DFT results

| Compound | Symmetry | Theory | Computed VBM–CBM gap [eV] |
|---|---|---|---|
| C12H10MgO5S | C2/c, no. 15 | hybrid DFT (HSE06) | 4.18 |
| FePtInO6 | P42nm, no. 102 | hybrid DFT (HSE06) | 0.84 |
| ReAlSi | P4/nmm, no. 129 | DFT (r2SCAN) | 0.57 |
| BiHfTaO6 | P-31c, no. 163 | hybrid DFT (HSE06) | 3.55 |